Simulation summary

| Compound | System | Functional | Remark | Mean adsorption energy per adsorbate (negative if bound) (1.1 per nm²) [eV] |
|---|---|---|---|---|
| an adlayer of chd on Ru(10-11) | 0.93 nm² cell, chd: 1,3-cyclohexadiene | rev-vdW-DF2 | not checked against measurements; at best metastable in rev-vdW-DF2 | -2.73 |